Simulation summary

crystal & case & theory & smallest bond length r(Ce–O) to a ligand carboxyl group [angstrom] & largest distance from Ce to a coordinated carboxyl O atom [angstrom] & distance from Ce to the nearest coordinated water oxygen [angstrom] & longest Ce–water bond distance [angstrom] \\
\hline
aqueous [Ce(C2H3O2)3(H2O)4] & distorted tricapped trigonal prismatic, doublet, ligand bound by 5 carboxyl O; ligand, in any protonation state: acetate & B3LYP-D4/C-PCM with no outer waters & 2.443 & 2.630 & 2.597 & 2.674 \\